Simulation summary

HfF$_4$(100), reaction Hf* + 4 F* + 3 SiH4(g) → Hf vacancy + HfH3F(g) + 3 SiH3F(g) at a top Hf atom (originally bonded to 6 F), 1.52 nm² cell
functional: RPBE//r²SCAN+rVV10
remark: r2SCAN+rVV10 missed its lab check on which materials etch
energy change of the overall reaction per etched atom: 4.37 eV

MgCl$_2$(10-14), reaction Mg* + 2 Cl* + 2 NH3(g) → Mg vacancy + MgCl2(NH3)2(g) at a top Mg atom (originally bonded to 5 Cl), 1.56 nm² cell
functional: r²SCAN+rVV10
remark: not checked against measurements
energy change of the overall reaction per etched atom: 0.94 eV

ZnF2(110) with one added ZnF2 unit, reaction Zn* + 2 F* + 2 Hhfac(g) → Zn(hfac)2(g) + 2 HF(g) at the added Zn atom (originally bonded to 5 F), 1.65 nm² cell
functional: HSE06-D3(BJ)//r²SCAN+rVV10
remark: r2SCAN+rVV10 missed its lab check on which materials etch; a structure isn't fully relaxed
energy change of the overall reaction per etched atom: 0.85 eV

bulk crystalline AlF$_3$ [R-3c], etch reaction AlF3(s) + 2 H2(g) → AlH2F(g) + 2 HF(g)
functional: HSE06-D3(BJ)//r²SCAN+rVV10
remark: only r2SCAN+rVV10 has a lab check's verdict
energy change of the overall reaction per etched atom: 6.25 eV

fluorinated (0001)-oriented alpha-phase Al$_2$O$_3$, fluorine areal density 15.3×10¹⁴ cm⁻², reaction Al* + 3 F* + Hdmae(g) → Al vacancy + AlF2(dmae)(g) + HF(g) (dmae = 2-dimethylaminoethoxide) at a top Al atom (originally bonded to 3 O and 3 F), 1.37 nm² cell
functional: r²SCAN+rVV10
remark: this method missed its lab check on which materials etch
energy change of the overall reaction per etched atom: 3.95 eV

LaF$_3$(0001), reaction La* + 3 F* + CH4(g) → La vacancy + LaF2(CH3)(g) + HF(g) at a top La atom (originally bonded to 9 F), 1.33 nm² cell
functional: HSE06-D3(BJ)//r²SCAN+rVV10
remark: r2SCAN+rVV10 missed its lab check on which materials etch
energy change of the overall reaction per etched atom: 8.62 eV

a-HfO$_2$ with an areal fluorine density of 6.7×10¹⁴ cm⁻², reaction Hf* + 4 F* + 4 SiH4(g) → Hf vacancy + HfH4(g) + 4 SiH3F(g) at a top Hf atom (originally bonded to 5 F and 1 O), 1.19 nm² cell
functional: RPBE//r²SCAN+rVV10
remark: r2SCAN+rVV10 missed its lab check on which materials etch; one patch of a glass that a learned potential made; the surface is metastable, as it has a lower form
energy change of the overall reaction per etched atom: 6.56 eV

β-ZrF4(-111), reaction Zr* + 4 F* + 2 HCl(g) → Zr vacancy + ZrF2Cl2(g) + 2 HF(g) at a top Zr atom (originally bonded to 6 F), 1.80 nm² cell
functional: r²SCAN+rVV10
remark: this method missed its lab check on which materials etch
energy change of the overall reaction per etched atom: 3.14 eV

ScF3(100) at its fivefold site, reaction Sc* + 3 F* + 2 NH3(g) → Sc vacancy + ScF3(NH3)2(g) at a top Sc atom (originally bonded to 5 F), 1.62 nm² cell
functional: r²SCAN+rVV10
remark: not checked against measurements; the vacancy's form may be peculiar to r2SCAN+rVV10
energy change of the overall reaction per etched atom: 2.82 eV

bulk crystalline YF$_3$ [Pnma], etch reaction YF3(s) + 3 HNMe2(g) → Y(NMe2)3(g) + 3 HF(g)
functional: RPBE//r²SCAN+rVV10
remark: only r2SCAN+rVV10 has a lab check's verdict
energy change of the overall reaction per etched atom: 7.20 eV

fluorinated anatase TiO$_2$(101) at an F density of 10.3 per nm², reaction Ti* + 4 F* + 3 Hacac(g) → Ti vacancy + TiF(acac)3(g) + 3 HF(g) at a top Ti atom (originally bonded to 4 O and 2 F), 1.16 nm² cell
functional: rev-vdW-DF2//r²SCAN+rVV10
remark: r2SCAN+rVV10 missed its lab check on which materials etch
energy change of the overall reaction per etched atom: 3.84 eV

bulk crystalline CuCl$_2$ [C2/m], etch reaction CuCl2(s) + 2 NH3(g) → CuCl2(NH3)2(g)
functional: r²SCAN+rVV10
energy change of the overall reaction per etched atom: -0.39 eV

bulk Y2O3 [Ia-3], etch reaction 1/2 Y2O3(s) + 3 HCl(g) + 2 CO(g) → YCl3(CO)2(g) + 1.5 H2O(g)
functional: rev-vdW-DF2//r²SCAN+rVV10
remark: only r2SCAN+rVV10 has a lab check's verdict
energy change of the overall reaction per etched atom: -0.02 eV

fluorinated β-Ga$_2$O$_3$ (010) surface with an F coverage of 11.6 nm⁻², reaction Ga* + 3 F* + 3 H2(g) → Ga vacancy + GaH3(g) + 3 HF(g) at a top Ga atom (originally bonded to 3 F and 2 O), 1.37 nm² cell
functional: HSE06-D3(BJ)//r²SCAN+rVV10
remark: r2SCAN+rVV10 missed its lab check on which materials etch; the surface is metastable, as it has a lower form
energy change of the overall reaction per etched atom: 5.87 eV

amorphous HfF4, reaction Hf* + 4 F* + 4 CH4(g) → Hf vacancy + Hf(CH3)4(g) + 4 HF(g) at a top Hf atom (originally bonded to 6 F), 1.39 nm² cell
functional: r²SCAN+rVV10
remark: this method missed its lab check on which materials etch; one site of one small amorphous model
energy change of the overall reaction per etched atom: 12.85 eV

LiF(100), reaction Li* + F* + H2(g) → Li vacancy + LiH(g) + HF(g) at a top Li atom (originally bonded to 5 F), 1.18 nm² cell
functional: ωB97M-V//r²SCAN+rVV10
remark: r2SCAN+rVV10 missed its lab check on which materials etch
energy change of the overall reaction per etched atom: 6.09 eV

LaCl3(10-10), reaction La* + 3 Cl* + Hacac(g) → La vacancy + LaCl2(acac)(g) + HCl(g) at a top La atom (originally bonded to 8 Cl), 1.96 nm² cell
functional: r²SCAN+rVV10
remark: this method missed its lab check on which materials etch
energy change of the overall reaction per etched atom: 4.32 eV

F-terminated bixbyite In$_2$O$_3$(111) (3.4 F nm⁻²), reaction In* + 3 F* + pyridine(g) → In vacancy + InF3(py)(g) (py = pyridine) at a top In atom (originally bonded to 3 O and 3 F), 1.78 nm² cell
functional: ωB97M-V//r²SCAN+rVV10
remark: not checked against measurements
energy change of the overall reaction per etched atom: 5.03 eV

bulk GaF3 [R-3c], etch reaction GaF3(s) + HCOOH(g) → GaF2(HCOO)(g) + HF(g)
functional: HSE06-D3(BJ)//r²SCAN+rVV10
remark: only r2SCAN+rVV10 has a lab check's verdict
energy change of the overall reaction per etched atom: 2.10 eV

InF3(01-12), reaction In* + 3 F* + 2 HCl(g) → In vacancy + InFCl2(g) + 2 HF(g) at a top In atom (originally bonded to 6 F), 1.17 nm² cell
functional: rev-vdW-DF2//r²SCAN+rVV10
remark: r2SCAN+rVV10 missed its lab check on which materials etch
energy change of the overall reaction per etched atom: 3.09 eV

bulk La2O3 [P-3m1], etch reaction 1/2 La2O3(s) + 3 HCl(g) + PEt3(g) → LaCl3(PEt3)(g) + 1.5 H2O(g)
functional: r²SCAN+rVV10
energy change of the overall reaction per etched atom: -0.84 eV

CuCl(110), reaction Cu* + Cl* + CH3COOH(g) → Cu vacancy + Cu(CH3COO)(g) + HCl(g) at a top Cu atom (originally bonded to 3 Cl), 1.60 nm² cell
functional: rev-vdW-DF2//r²SCAN+rVV10
remark: r2SCAN+rVV10 missed its lab check on which materials etch; the whole slab distorted, so it may not be the real surface
energy change of the overall reaction per etched atom: 3.42 eV

clean w-ZnO(10-10), reaction Zn* + 2 HCl(g) + 2 THF(g) → Zn vacancy holding 2 H + ZnCl2(THF)2(g) at a top Zn atom (originally bonded to 3 O), 1.34 nm² cell
functional: HSE06-D3(BJ)//r²SCAN+rVV10
remark: not checked against measurements
energy change of the overall reaction per etched atom: -2.68 eV

β-PbF$_2$(111) surface, reaction Pb* + 2 F* + Sn(acac)2(g) → Pb vacancy + PbF(acac)(g) + SnF(acac)(g) at a top Pb atom (originally bonded to 7 F), 1.35 nm² cell
functional: HSE06-D3(BJ)//r²SCAN+rVV10
remark: r2SCAN+rVV10 missed its lab check on which materials etch; the vacancy's form may be peculiar to r2SCAN+rVV10
energy change of the overall reaction per etched atom: 2.59 eV

BaF2(111), reaction Ba* + 2 F* + Hacac(g) → Ba vacancy + BaF(acac)(g) + HF(g) at a top Ba atom (originally bonded to 7 F), 1.48 nm² cell
functional: rev-vdW-DF2//r²SCAN+rVV10
remark: r2SCAN+rVV10 missed its lab check on which materials etch
energy change of the overall reaction per etched atom: 5.29 eV

surface-fluorinated monoclinic HfO$_2$(-111) (F coverage: 18.3 atoms/nm²), reaction Hf* + 4 F* + 3 HCOOH(g) → Hf vacancy + HfF(HCOO)3(g) + 3 HF(g) at a top Hf atom (originally bonded to already come out onto the surface, 6.3 Å from its site, and has 6 F), in a rebuilt form of the surface, 1.31 nm² cell
functional: RPBE//r²SCAN+rVV10
remark: r2SCAN+rVV10 missed its lab check on which materials etch; the surface has many rebuilt forms, and lower ones may exist; the surface is metastable, as it has a lower form
energy change of the overall reaction per etched atom: 2.23 eV

Ru(0001) with an adatom, reaction Ru* + 2 HCl(g) + 2 CO(g) → RuCl2(CO)2(g) + H2(g) at the added Ru atom (originally bonded to 3 Ru), 1.57 nm² cell
functional: r²SCAN+rVV10
remark: not checked against measurements
energy change of the overall reaction per etched atom: -2.56 eV

Cu(111) + adatom, reaction Cu* + HCl(g) + 2 PMe3(g) → CuCl(PMe3)2(g) + 0.5 H2(g) at the added Cu atom (originally bonded to 3 Cu), 1.37 nm² cell
functional: RPBE//r²SCAN+rVV10
remark: not checked against measurements
energy change of the overall reaction per etched atom: -1.65 eV